crystal	symmetry	system	theory	remark	result
amorphous TiO2 with 4.1 OH per nm²	-	reaction O-H* + Ti(NMe2)4 → O-Ti(NMe2)3* + HNMe2 (Ti(NMe2)4 = tetrakis(dimethylamido)titanium) at a full inhibitor layer of bis(dimethylamino)dimethylsilane (bound by SiMe2(NMe2)2 + H* → SiC4H12N* + C2H7N; 2.0 per nm²), less one molecule per cell,, 1.46 nm² cell, gas at 10 Pa	transition-state theory on optB88-vdW//r2SCAN+rVV10	not checked against measurements; an unconfirmed saddle; one patch of a glass that a learned potential made; with estimated vibrations	activation energy for reaction out of the adsorbed state from the Arrhenius equation at 250 °C 0.70 eV; log10 of the rate constant from the adsorbed state in s⁻¹ at 250 °C 6.4; log k_b (base 10, backward reaction, s⁻¹) at 250 °C 3.1; log10 of the reaction probability at 250 °C -3.3
Ni2Si	Pnma	antisite disorder, long-range order parameter 0.74, where 1 is ordered and 0 random	LDA on PBEsol geometries	a cell changed shape, which a film might not allow	density of states at the Fermi level 0.55 states/(eV atom); excess energy per atom over the defect-free crystal 0.156 eV/atom